First-principles data

| Crystal | Symmetry | Case | Theory | Volume [Å³/atom] |
|---|---|---|---|---|
| ordered Mg<sub>0.5</sub>Cd<sub>0.5</sub>Te | P-3m1, #164 | 3/3 SL | hybrid DFT (HSE06) | 27 |
| Rh<sub>2</sub>SnSiS<sub>2</sub> | P2<sub>1</sub>, #4 | 2/2 SL | DFT (r2SCAN) | 17 |
| CuIn<sub>2</sub>AsS<sub>2</sub> | I-4m2, #119 | - | N12 | 23 |
| La<sub>2</sub>Se<sub>3</sub> | P2<sub>1</sub>/m, #11 | - | DFT (r2SCAN) | 31 |
| TaTiW<sub>2</sub> | P4/mmm, #123 | 1/1 SL | r²SCAN+SOC | 16 |
| Pd<sub>2</sub>NiPtSi<sub>2</sub> | Pmm2, #25 | 3/3 SL | N12 | 14 |
| La<sub>2</sub>AuZnSiGe | P3m1, #156 | 2/2 SL | SOGGA | 22 |
| Tl2Ag2SeS | P21/m | 2 + 2 superlattice | DFT (r2SCAN) | 25 |